Simulation summary

Crystal	System	Theory	Remark	Electron SBH [eV]	p-type Schottky barrier height [eV]
Pt(110) contact on β-Ga2O3(100) with Ga replaced by Mg at the interface	1.89×10¹⁴ per cm²	HSE06	a lone dopant may differ; an idealized interface; the same calculation in r2SCAN failed its lab check on Si and Ge	1.79	2.40